DFT results

We ran r²SCAN on NaTcRhP2 [I-4m2, #119] and found that its mean Bader charge (Na) is 0.83 e, its mean Bader charge (Tc) is 0.27 e, its mean Bader charge (Rh) is -0.32 e and its mean Bader charge (P) is -0.39 e.
When Cs2SnGe3O9 [P63/m] is calculated with r²SCAN, the mean Bader charge (Cs) is 0.89 e, the mean Bader charge (Sn) is 2.70 e, the mean Bader charge (Ge) is 2.48 e and the mean Bader charge (O) is -1.32 e.